DFT results

Task: estimate the LAK result for ordered Hf0.5Zr0.5Ge (space group Pm) (remark: doubtful: it includes the strain energy of another functional's geometry).
Answer: mixing enthalpy with respect to Cmcm ZrGe and Cmcm HfGe 1.734 meV per atom